Simulation summary

rev-vdW-DF2 predicts that Ge2SnS2Te in P3m1 has a formation energy of -0.4 eV/atom.

r2SCAN gives BaRhCoSb2 in I-4m2 (remark: without LO-TO splitting) a highest zone-center phonon frequency of 211 cm-1.

LDA predicts that Mg3Mn3Se4Te2 in P3m1 (remark: not the ground state) has a net magnetic moment of 1.2 μB/atom.

PET-OMat-S (machine-learned potential) gives Ta5Cu in C2/m a volume of 17 Å³/atom.